Calculated properties

We ran GGA-PBEsol on tetragonal MgPd5Ag2 [I4/mmm] and found that its ΔHf is -0.25 eV atom⁻¹.
When orthorhombic Mg2ZnSe2Te [Cmc21] is calculated with GGA-PBEsol, the ΔHf is -0.91 eV atom⁻¹.
We ran rSCAN on tetragonal Au3TaTe4 [P-42m] (remark: doubtful: it includes the strain energy of another functional's geometry) and found that its ΔHf is -0.10 eV atom⁻¹.
When Ni5Ag3 [Pmm2] is calculated with OFR2 (remark: doubtful: it includes the strain energy of another functional's geometry), the ΔHf is 0.27 eV atom⁻¹.
When tetragonal URuGa5 [P4/mmm] is calculated with optB86b-vdW (remark: not the ground state; doubtful: it includes the strain energy of another functional's geometry), the ΔHf is -0.32 eV atom⁻¹.
We ran LDA on cubic Cs2KVCl6 [Fm-3m] (remark: doubtful: it includes the strain energy of another functional's geometry) and found that its ΔHf is -1.90 eV atom⁻¹.
We ran GGA-PBEsol on tetragonal CoPtAgAl3 [I4/mmm] and found that its ΔHf is -0.53 eV atom⁻¹.
When tetragonal TiPt5P [P4/mmm] is calculated with LDA (remark: doubtful: it includes the strain energy of another functional's geometry), the ΔHf is -0.69 eV atom⁻¹.
When orthorhombic MnAl2Ge [Cmcm] is calculated with optB86b-vdW (remark: doubtful: it includes the strain energy of another functional's geometry), the ΔHf is -0.16 eV atom⁻¹.
We ran GGA-PBEsol on orthorhombic CoPt2Cu3 [Pmmm] and found that its ΔHf is -0.07 eV atom⁻¹.
We ran LDA on tetragonal SiTe3 [P4/mmm] and found that its ΔHf is 0.18 eV atom⁻¹.
We ran GGA-PBEsol on MgPb5Se2Te4 [P3m1] and found that its ΔHf is -0.36 eV atom⁻¹.